Simulation summary

When HfMnAu4 (space group C2/m, no. 12) (shear strain of +3% between the [010] and [100] directions) is calculated with PBEsol+DMFT, the largest lasting magnetic moment of any d shell in the paramagnetic regime is 3.933 Bohr magnetons and the maximum instantaneous local moment of a d shell is 4.015 Bohr magnetons.

We ran PBEsol+DMFT on CrAu4 (space group C2/m, no. 12) and found that its largest lasting magnetic moment of any d shell in the paramagnetic regime is 4.329 Bohr magnetons and its maximum instantaneous local moment of a d shell is 4.414 Bohr magnetons.

We ran PBEsol+DMFT on orthorhombic ruthenium diboride ((100) plane strained biaxially by -0.5%) and found that its largest lasting magnetic moment of any d shell in the paramagnetic regime is 0.000 Bohr magnetons, its maximum instantaneous local moment of a d shell is 1.502 Bohr magnetons and its mass enhancement m*/m is 1.073.

When TaFeIr2 (space group I-4m2, no. 119) is calculated with PBEsol+DMFT (remark: not the ground state), the largest lasting magnetic moment of any d shell in the paramagnetic regime is 1.509 Bohr magnetons, the maximum instantaneous local moment of a d shell is 2.252 Bohr magnetons and the mass enhancement m*/m is 2.306.

When Ba2TiMnO6 (space group Fm-3m, no. 225) (constrained to the Ba2ZrMnO6 lattice) is calculated with PBEsol+DMFT, the largest lasting magnetic moment of any d shell in the paramagnetic regime is 3.033 Bohr magnetons and the maximum instantaneous local moment of a d shell is 3.234 Bohr magnetons.

When WMo2Si6 (space group C222) is calculated with PBEsol+DMFT, the largest lasting magnetic moment of any d shell in the paramagnetic regime is 0.000 Bohr magnetons and the maximum instantaneous local moment of a d shell is 1.675 Bohr magnetons.

We ran PBEsol+DMFT on VSi2 (space group Fm-3m) and found that its largest lasting magnetic moment of any d shell in the paramagnetic regime is 0.908 Bohr magnetons, its maximum instantaneous local moment of a d shell is 2.072 Bohr magnetons and its mass enhancement m*/m is 1.721.

We ran PBEsol+DMFT on MoAgPt (space group I4mm, no. 107) (constrained to the MoRhPt lattice) and found that its largest lasting magnetic moment of any d shell in the paramagnetic regime is 0.090 Bohr magnetons, its maximum instantaneous local moment of a d shell is 1.784 Bohr magnetons and its mass enhancement m*/m is 1.092.

We ran PBEsol+DMFT on Sc2MnRu2Sn (space group C2/m, no. 12) and found that its largest lasting magnetic moment of any d shell in the paramagnetic regime is 3.127 Bohr magnetons and its maximum instantaneous local moment of a d shell is 3.352 Bohr magnetons.

We ran PBEsol+DMFT on MnLi5 (space group Cmmm, no. 65) (constrained to the MnPt5 lattice) and found that its largest lasting magnetic moment of any d shell in the paramagnetic regime is 3.765 Bohr magnetons and its maximum instantaneous local moment of a d shell is 3.817 Bohr magnetons.

We ran PBEsol+DMFT on Ba2CoGa (space group R3m) and found that its largest lasting magnetic moment of any d shell in the paramagnetic regime is 0.366 Bohr magnetons, its maximum instantaneous local moment of a d shell is 1.449 Bohr magnetons and its mass enhancement m*/m is 1.272.

We ran PBEsol+DMFT on TiSiC2 (space group P6_3mc, no. 186) (at 5 GPa) and found that its largest lasting magnetic moment of any d shell in the paramagnetic regime is 0.039 Bohr magnetons and its maximum instantaneous local moment of a d shell is 1.462 Bohr magnetons.